Calculated properties

Crystal & Symmetry & Functional & Remark & Formation energy [eV/atom] \\
\hline
ZnMgSi2N4 & Pc, monoclinic & GGA-PBE & - & -0.99 \\
AlGaAs2 & Cm, monoclinic & r²SCAN & doubtful: it includes the strain energy of another functional's geometry & -0.53 \\